Calculated properties

crystal & case & theory & remark & product desorption energy [eV] \\
\hline
amorphous SiO$_{2}$ (4.1 OH/nm²) & etch step (*O)3SiF + HF(g) + HF(g) → (*O)2SiF2 + *OH + HF(g) (HF breaking the Si-O back bond, with a second HF as the proton's relay), bonded neighbors of one Si in the initial state: F (1.59 Å), O (1.60 Å), O (1.62 Å), O (1.63 Å), lateral cell area 1.45 nm² & HSE06-D3(BJ)//r²SCAN+rVV10 & not checked against measurements; a better way to the gas may need less; one patch of a glass that a learned potential made; one site of one small amorphous model; the reference surface relaxed to a lower form; the surface is metastable, as it has a lower form & 0.42 \\